Calculated properties

## hydroxylated α-cristobalite SiO2(101) with 4.9 single silanols per nm², reaction O-SbCl2* + H2O + H2O → O-SbCl(OH)* + HCl + H2O (co-reactant's ligand exchange; following O-H* + SbCl3 → O-SbCl2* + HCl; the grafted Sb is bonded to one O of the surface), 1.63 nm² supercell
ωB97M-V//r2SCAN+rVV10 with a CCSD(T) cluster correction results
remark: r2SCAN+rVV10 missed its lab check on barriers; the saddle may be that of another motion
activation barrier (from the adsorbed state): 0.84 eV
transition-state energy (relative to the separated reactants): -0.30 eV
reverse barrier (from an intermediate): 0.48 eV
overall barrier (largest rise from any state to a later one, desorption included): 1.68 eV

## Ge(100)-(2×1) slab, one SH plus one H per dimer, every SH on the same row side, etch step (*Ge)2(*GeH)Ge(SH) + H2O(g) + H2O(g) → (*Ge)(*GeH)Ge(OH)(SH) + *GeH + H2O(g) (H2O breaking the Ge-Ge back bond, with a second H2O as the proton's relay), site Ge starting with bonds to S at 2.26 Å and to Ge at 2.45, 2.46, 2.50 Å, 1.28 nm² cell
RPBE//r2SCAN+rVV10 results
remark: r2SCAN+rVV10 missed its lab check on barriers
activation barrier (from the adsorbed state): 2.23 eV
transition-state energy (relative to the separated reactants): 2.09 eV
reverse barrier (from the adsorbed products): 0.90 eV

## H-covered AlN(0001)-(2×2) surface with N adatoms, reaction H(g) + H* → H2(g) (abstraction by a radical) at a surface N adatom, 1.00 nm² supercell
r2SCAN+rVV10 results
remark: this method missed its lab check on barriers
activation barrier (from the adsorbed state): 0.48 eV
transition-state energy (relative to the separated reactants): 0.45 eV
reverse barrier (from the adsorbed products): 0.07 eV
overall barrier (largest rise from any state to a later one, desorption included): 0.48 eV

## bare MgO(100) surface, reaction Si2Cl6 → SiCl3* + SiCl3* (dissociative adsorption; SiCl3 = trichlorosilyl), 1.41 nm² supercell
rev-vdW-DF2//r2SCAN+rVV10 results
remark: r2SCAN+rVV10 missed its lab check on barriers
activation barrier (from the start of the path): 0.68 eV
transition-state energy (relative to the separated reactants): 0.29 eV
reverse barrier (from the adsorbed state): 1.78 eV
overall barrier (largest rise from any state to a later one): 0.68 eV

## Cl-terminated Si(100)-(2×1) (one Cl per dimer atom), etch step FNO(g) → F (held as an anion, near the surface but with no covalent bond to it) + NO (near the surface, with no covalent bond to it), with none of the surface's bonds parted, where the NO is held as a cation (the first reaction of FNO near the Si-Si back bond of (*Si)2(*SiCl)SiCl), cell area 1.18 nm²
RPBE//r2SCAN+rVV10 results
remark: r2SCAN+rVV10 missed its lab check on barriers; a lower path may exist; another bond may react more easily; the saddle may be that of another motion
activation barrier (from the adsorbed state): 0.01 eV
transition-state energy (relative to the separated reactants): 0.61 eV
reverse barrier: 0.05 eV
overall barrier (largest rise from any state to a later one): 0.61 eV

## amorphous La2Si2O7, reaction Si-O + HBr → Si-Br + H-O of one molecule with one Si-O bond, at one 1.66 Å bond picked as typical, with the attacked Si bonded to 4 O, and the leaving O to 2 Si at an angle of 118° to the bond
rev-vdW-DF2 on r2SCAN+rVV10 geometries results
remark: barely checked against measurements; a learned potential made the glass; other bonds change too; probably about 0.2 eV too low, to judge by coupled cluster on molecules; the search is unsure in glasses with a metal; the highest of 3 saddles; includes the molecule's move from another atom, where it may react more easily; next to no barrier is left with zero-point energy; a higher saddle may lie on the way
activation barrier (from the molecule's lowest state beside the bond): 0.07 eV

## bare monoclinic HfO2(-111), reaction AlMe2Cl → AlMeCl* + Me* (dissociative adsorption), 1.31 nm² cell
r2SCAN+rVV10 results
remark: this method missed its lab check on barriers; a higher saddle may lie on the way; other bonds change too
activation barrier (from the adsorbed state): 0.74 eV
transition-state energy (relative to the separated reactants): -2.23 eV
reverse barrier: 0.12 eV

## otherwise hydrogen-terminated Si(110) surface, reaction SnH3* + H* → SnH2* + H2(g) (elimination from an adsorbed fragment; the group's H leaves with the other site's H) at two bonded surface atoms (Ge-SnH3 and Ge-H), cell area 1.25 nm²
r2SCAN+rVV10 results
remark: not checked against measurements
activation barrier: 1.53 eV